With HSE, we obtain for V9Te7Se [P1] (remark: doubtful: the cells may differ in a second way, such as a distortion that only some of them made, so their differences needn't come from the stated change) a density of states within about 0.4 eV of the Fermi energy of 0.392 states/eV per atom.
With r²SCAN, we obtain for AlB2-type hafnium diboride [#191] a density of states within about 0.4 eV of the Fermi energy of 0.094 states/eV per atom.
Calculations on a (10-10)-oriented SrNiCu2Ga4 surface [#166] (5.9 Å thick film) with HSE03 yield a density of states within about 0.2 eV of the Fermi energy of 0.328 states/eV per atom.
Calculations on CaAuZn2 [Cmcm] with GGA-PBEsol yield a volume per atom of 19 Å³ per atom.
Calculations on the (110) surface of rock-salt SrS [Fm-3m] (10.6 Å film) with MS2 (remark: doubtful: it includes the strain energy of another functional's geometry) yield a surface energy σ of 0.9 J/m^2.
Calculations on a (11-20)-oriented In2PAs surface [#187] (5.8 Å thick film) with r²SCAN yield a nearest-neighbor distance averaged over all atoms of 2.571 Å, a height difference between the highest and lowest nuclei in the film of 4.619 Å and a shortest interatomic distance d_min of 2.504 Å.
Calculations on Co2Pt [#12] with GGA-PBEsol yield a calculated energy band gap of 0.0 eV.
Calculations on V2MoFe [#225] with GGA-PBEsol (remark: without LO-TO splitting) yield a highest Γ-point phonon frequency of 269 cm⁻¹.
With r²SCAN, we obtain for a (110)-oriented Nb3Ag2 surface [#139] (4.7 Å thick film) a nearest-neighbor distance averaged over all atoms of 2.646 Å, a height difference between the highest and lowest nuclei in the film of 2.745 Å and a shortest interatomic distance d_min of 2.572 Å.
With rev-vdW-DF2, we obtain for a Si atom occupying an Al lattice site (7-fold site) in LaAl3Ge2 [#194] (1 out of 18) (remark: doubtful: it includes the strain energy of another functional's geometry) a ΔE_sub of 0.5 eV.
Calculations on a neutral Te interstitial in AgAl2Te4 [P-42m] (28-atom cell, from the pure elements) with mBEEF (remark: doubtful: it includes the strain energy of another functional's geometry) yield an energy of formation of 0.6 eV.
Calculations on Pt8Sb [#12] with AM05 yield a density of states within about 0.4 eV of the Fermi energy of 0.957 states/eV per atom.